Computed values

1. reaction Rh(CH2CHCHCH2)Cp(g) + 15/2 H2(g) → Rh(s) + CH2CHCHCH2(g) + 5 CH4(g): ωB97M-V with measured sublimation enthalpies (remark: this method missed its lab check) Δ_rH(298 K) -5.99 eV
2. the reaction Cu(P(CH3)3)Cp(g) + 7/20 H2O(g) → Cu(s) + 19/20 CpH(g) + P(CH3)3(g) + 1/10 CO2(g) + 3/20 CO(g): CCSD(T) with measured sublimation enthalpies Δ_rH(298 K) 0.49 eV
3. reaction 2/3 Al(CH3)3(g) + MoO2I2(g) → Mo(s) + 2/3 AlI3(g) + 2 CO(g) + 3 H2(g): CCSD(T) with measured sublimation enthalpies Δ_rH(298 K) 0.70 eV
4. reaction ScCp2Cl(g) + 5 Al(CH3)3(g) + 1/2 H2(g) → Al3Sc(s) + AlCp(g) + AlCl(g) + CpH(g) + 15 CH3(g): CCSD(T) with measured sublimation enthalpies and rev-vdW-DF2's formation energy of the solid Δ_rH(298 K) 29.28 eV
5. the reaction Ti(N(CH3)2)2Cl2(g) + 2 Al(CH3)3(g) + 3/2 H2(g) → TiAl(s) + Al(CH3)Cl2(g) + 2 CH3NCH2(g) + 5 CH4(g): CCSD(T) with measured sublimation enthalpies and rev-vdW-DF2's formation energy of the solid Δ_rH(298 K) -0.38 eV
6. the reaction Ti(CH3)2Cp2(g) + 17 AlH(CH3)2(g) → Al3Ti(s) + 2 AlCp(g) + 12 Al(CH3)3(g) + 17/2 H2(g): CCSD(T) with measured sublimation enthalpies and rev-vdW-DF2's formation energy of the solid Δ_rH(298 K) -5.61 eV
7. reaction Cu(P(CH3)3)(acac)(g) + 3 Al(CH3)3(g) → CuAl2(s) + Al(acac)(CH3)2(g) + P(CH3)3(g) + 7 CH3(g), acac: acetylacetonate: ωB97M(2) with measured sublimation enthalpies and rev-vdW-DF2's formation energy of the solid (remark: the same calculation in ωB97M-V missed its lab check) Δ_rH(298 K) 9.82 eV
8. the reaction ScCp2Cl(g) + 1/2 Si2H6(g) → ScSi(s) + 2 CpH(g) + HCl(g): ωB97M(2) with measured sublimation enthalpies and rev-vdW-DF2's formation energy of the solid (remark: the same calculation in ωB97M-V missed its lab check) Δ_rH(298 K) 2.48 eV
9. the reaction Ni(EtCp)2(g) + SiH4(g) → NiSi(s) + EtCpH(g) + cyclo[C(CHCH3)CHCHCHCH](g) + 2 H2(g), EtCpH: 1-ethylcyclopentadiene: ωB97M(2) with measured sublimation enthalpies and rev-vdW-DF2's formation energy of the solid (remark: the same calculation in ωB97M-V missed its lab check) Δ_rH(298 K) 0.14 eV
10. reaction Co(iPr-dad)2(g) + 2/3 Si3H8(g) → CoSi2(s) + 2 iPr-dad(g) + 8/3 H2(g), iPr-dad: 1,4-diisopropyl-1,4-diazabutadiene: ωB97M-V with measured sublimation enthalpies and rev-vdW-DF2's formation energy of the solid (remark: this method missed its lab check) Δ_rH(298 K) -1.52 eV
11. reaction Ir(cod)Cp(g) + 67/2 N2O(g) → Ir(s) + 12 CO2(g) + CO(g) + 67/2 N2(g) + 17/2 H2O(g), cod: 1,5-cyclooctadiene: CCSD(T) with measured sublimation enthalpies Δ_rH(298 K) -103.31 eV
12. the reaction Pt(CH2CHCH2)2(g) + 2 CH3CH2I(g) + H2(g) → Pt(s) + 5 C2H4(g) + 2 HI(g): CCSD(T) with measured sublimation enthalpies Δ_rH(298 K) 1.10 eV
13. TiSi2(s) deposition via Ti(N(CH3)2)4(g) + 2 SiHCl3(g) → TiSi2(s) + 4 HCN(g) + 4 CH4(g) + 6 HCl(g): ωB97M-V with measured sublimation enthalpies and rev-vdW-DF2's formation energy of the solid (remark: this method missed its lab check) Δ_rH(298 K) 7.61 eV
14. overall deposition reaction TaBr5(g) + 9/2 SiH2Cl2(g) → TaSi2(s) + 5/2 SiBr2(g) + 9 HCl(g): CCSD(T) with measured sublimation enthalpies and rev-vdW-DF2's formation energy of the solid Δ_rH(298 K) 8.55 eV
15. deposition of solid W from one W(C6H6)2(g) and 3 NH3(g), releasing 9/2 C2H4(g) and 3 HCN(g): CCSD(T) with measured sublimation enthalpies Δ_rH(298 K) 3.88 eV
16. reaction 5 Ti(CH3)2Cp2(g) + 13 Si2H6(g) → Ti5Si3(s) + 10 cyclo[CH(SiH3)CHCHCHCH](g) + 5 C2H4(g) + 3 H2(g) + 13 SiH4(g): CCSD(T) with measured sublimation enthalpies and rev-vdW-DF2's formation energy of the solid Δ_rH(298 K) 5.20 eV
17. the reaction Co(iPr-dad)2(g) + 10 H2(g) → Co(s) + 4 HCN(g) + 12 CH4(g), iPr-dad: 1,4-diisopropyl-1,4-diazabutadiene: ωB97M(2) with measured sublimation enthalpies (remark: the same calculation in ωB97M-V missed its lab check) Δ_rH(298 K) -3.95 eV
18. reaction Ni(CO)4(g) + Al(CH3)3(g) → NiAl(s) + 3/2 C2H6(g) + 4 CO(g): ωB97M-V with measured sublimation enthalpies and rev-vdW-DF2's formation energy of the solid (remark: this method missed its lab check) Δ_rH(298 K) -1.18 eV
19. reaction 2 Ru(Me-amd)2(CO)2(g) + 6 SiH3Cl(g) → Ru2Si3(s) + 4 CH3NCCH2(g) + 3 SiCl2(g) + 4 HCN(g) + 4 CO(g) + 15 H2(g), Me-amd: N,N'-dimethylacetamidinate: CCSD(T) with measured sublimation enthalpies and rev-vdW-DF2's formation energy of the solid Δ_rH(298 K) 14.71 eV
20. reaction Ni(tmeda)Cl2(g) + 1/5 (CH3)3CNH2(g) → Ni(s) + 4/5 tmeda(g) + 7/10 C2H4(g) + 3/5 HCN(g) + 2 HCl(g), tmeda: tetramethylethylenediamine: CCSD(T) with measured sublimation enthalpies Δ_rH(298 K) 2.97 eV
21. reaction MoOCl4(g) + 3 SiH3N(CH3)2(g) → MoSi2(s) + SiCl4(g) + 3 CH3NCH2(g) + 5 H2(g) + H2O(g): ωB97M-V with measured sublimation enthalpies and rev-vdW-DF2's formation energy of the solid (remark: this method missed its lab check) Δ_rH(298 K) -1.93 eV
22. reaction Ti(N(CH3)2)4(g) + 3/2 SiH3Cl(g) → TiSi(s) + 1/2 SiHCl3(g) + 4 CH3NCH2(g) + 4 H2(g): ωB97M(2) with measured sublimation enthalpies and rev-vdW-DF2's formation energy of the solid (remark: the same calculation in ωB97M-V missed its lab check) Δ_rH(298 K) 3.96 eV
23. reaction 2 Ni(acac)2(g) + 7 Al(CH3)3(g) + 13/2 H2(g) → Ni2Al3(s) + 4 Al(acac)(CH3)2(g) + 13 CH4(g), acac: acetylacetonate: ωB97M-V with measured sublimation enthalpies and rev-vdW-DF2's formation energy of the solid (remark: this method missed its lab check) Δ_rH(298 K) -20.18 eV
24. reaction 5 Mo((CH3)3CN)2(N(CH3)2)2(g) + 3/2 Si2Cl6(g) → Mo5Si3(s) + 10 CH3C(CH2)CH3(g) + 10 CH3NCH2(g) + 11/2 H2(g) + 5 N2(g) + 9 HCl(g): ωB97M-V with measured sublimation enthalpies and rev-vdW-DF2's formation energy of the solid (remark: this method missed its lab check) Δ_rH(298 K) 11.83 eV